DFT results

| Crystal | Symmetry | System | Method | Ionization energy [eV] |
|---|---|---|---|---|
| monoclinic BiAs₃S₆(102̄) surface | P2₁/m, monoclinic | Bi-terminated, with S beneath, from the bulk band edges | HSE06 | 5.6 |
| LiZn(SO4)F | Pnma | (001) surface, ending in 2 O over Zn, from the bulk band edges | r2SCAN | 7.6 |
| Fe2GeO4 | I41/a | (110) surface, ending in Ge over Fe2O4, from the bulk band edges | r²SCAN+U | 4.4 |
| CaAs2O6 | P-31m | (10-10) surface, ending in 2 O over As, from the bulk band edges | r2SCAN | 9.2 |
| tetragonal CaSiP₂(110) surface | I4̄2d, tetragonal | P-terminated, with CaSi beneath, from the bulk band edges | HSE06 | 4.5 |
| orthorhombic AgAlTeSe(011) surface | I2₁2₁2₁, orthorhombic | Ag-terminated, with Te beneath, from the bulk band edges | HSE06 | 5.9 |
| rhombohedral Sr₃CaRhO₆(101̄1) surface | R3̄c, rhombohedral | O-terminated, with SrCa beneath, from the bulk band edges | r2SCAN | 3.0 |
| cubic strontium nitrate(111) surface | Pa3̄, cubic | terminated by 3 O, with 3 O and 3 N beneath, from the bulk band edges | HSE06 | 9.8 |
| rhombohedral Sr₃CaMnO₆(101̄1) surface | R3̄c, rhombohedral | O-terminated, with SrCa beneath, from the bulk band edges | r²SCAN+U | 4.0 |
| orthorhombic La₃NbO₇(110) surface | C222₁, orthorhombic | O-terminated, with 2 O beneath, from the bulk band edges | r2SCAN | 5.8 |
| Ca2InRhO6 | P21/c | (10-1) surface, ending in O over O, O and Ca2InRh, from the bulk band edges | r2SCAN | 5.4 |
| tetragonal Nb₂Ir₂InSb(110) surface | I4̄2d, tetragonal | Nb₂Ir₂InSb-terminated, with Nb₂Ir₂InSb beneath, from the bulk band edges | HSE06 | 4.5 |
| tetragonal Mg₂ZnN₂(110) surface | I4/mmm, tetragonal | Mg₂ZnN₂-terminated, with Mg₂ZnN₂ beneath, from the bulk band edges | HSE06 | 4.7 |
| monoclinic LuCu₂O₄(111̄) surface | C2/c, monoclinic | O-terminated, with LuO beneath, from the bulk band edges | r2SCAN | 5.2 |
| Li4PbO4 | Cmcm | (112) surface, ending in Li over 2 O, from the bulk band edges | r2SCAN | 6.2 |
| tetragonal AgZn₂InTe₄(101) surface | I4̄2m, tetragonal | terminated by half a layer of Ag, with Te beneath, from the bulk band edges | HSE06 | 5.5 |
| cubic Tl₃NbSe₄(111) surface | I4̄3m, cubic | Se-terminated, with Se beneath, from the bulk band edges | HSE06 | 6.3 |
| tetragonal PbSnTe₂(110) surface | P4/mmm, tetragonal | PbSnTe₂-terminated, with PbSnTe₂ beneath, from the bulk band edges | r²SCAN+rVV10 | 4.0 |
| BaB12H12 | P31c | (10-10) surface, ending in H (out of BH2) over half a plane of H, BH (out of BH2) and BH, from the bulk band edges | r2SCAN | 7.9 |
| orthorhombic Ca₂ZrS₄(100) surface | Pbam, orthorhombic | S-terminated, with S and Ca beneath, from the bulk band edges | HSE06 | 6.1 |
| monoclinic Y₇ScO₁₂(110) surface | C2/c, monoclinic | YO₂-terminated, with Y₂O₂ beneath, from the bulk band edges | r2SCAN | 5.3 |
| orthorhombic Mn₃SiO₄F₂(010) surface | Pnma, orthorhombic | Mn-terminated, with F beneath, from the bulk band edges | r²SCAN+U | 5.2 |
| GaAl3N4 | Cm | (10-1) surface, ending in Al2N2 over GaAlN2, from the bulk band edges | r2SCAN | 6.1 |
| Ca2BeSi2O7 | P-421m | (101) surface, ending in O over Ca, 2 O, Si and BeO, from the bulk band edges | HSE06 | 7.7 |